HSE06-D3(BJ) on r2SCAN+rVV10 geometries gives a parallel bilayer of H-WTe2 on PtS2 midway between AbC AbA and AbC BcB stacking (stacking notation starts at the bottom, capitals mark anions, common in-plane lattice imposed on the layers) (remark: not checked against measurements; sensitive to the layer spacing, which this method didn't relax) an energy relative to AbC AbA stacking of 28.94 meV per unit cell.
r2SCAN predicts that an N atom (bonded to 5 Ti at 2.06 to 2.15 Å; 3.1 Å from the defect's centre; in the electrode's outer plane) at N on O's site (2.0 Å into the amorphous ZrO2 from the electrode's outer plane) in a stack of amorphous ZrO2 between TiN(001) electrodes with 5.2 more O per nm² (remark: one small model of the interface) has a ground-state QTAIM charge of N of -1.67 e.